crystalline Nb₃WC₄/HfO₂ stack, with 4.5 interfacial O atoms per nm² by r²SCAN with HSE06 band edges (remark: a learned potential made the glass; doubtful) -> hole barrier 3.891 eV
crystalline AgTa/Al₂O₃ stack, with 4.5 interfacial O atoms per nm² by r²SCAN with HSE06 band edges (remark: a learned potential made the glass; doubtful) -> hole barrier 4.156 eV
IrTi on amorphous SiO2 by r²SCAN with HSE06 band edges (remark: a learned potential made the glass; doubtful) -> hole barrier 5.22 eV
P₀.₈B₀.₂O₁.₆₇N₀.₄₂/4H-SiC insulator-semiconductor interface by r²SCAN with hybrid band edges (remark: a learned potential made the glass) -> hole barrier 1.354 eV
Ta₂O₅/4H-SiC insulator-semiconductor interface by r²SCAN with hybrid band edges (remark: a learned potential made the glass) -> hole barrier 2.079 eV
crystalline Mo₃Ta/HfSiO₄ stack, with 2 interfacial O atoms per nm² by r²SCAN with HSE06 band edges (remark: a learned potential made the glass; doubtful) -> hole barrier 4.277 eV
Hf₀.₈Si₀.₂O₁.₇₁N₀.₁₉/GaN insulator-semiconductor interface by r²SCAN with hybrid band edges (remark: a learned potential made the glass) -> hole barrier 0.699 eV
Ti₀.₆Mg₀.₄O₁.₆/4H-SiC insulator-semiconductor interface by r²SCAN with hybrid band edges (remark: a learned potential made the glass) -> hole barrier 2.125 eV